Co2Ga3 [P-3m1], Hg incorporated on the Ga sublattice (11-fold site), 11.1% Hg by HSE12s => density of states within about 0.4 eV of the Fermi level 0.233 states/eV per atom, spin polarisation near the Fermi level -8.32 %, net spin moment of the cell 10.41 μB, largest spin moment on one atom 1.978 μB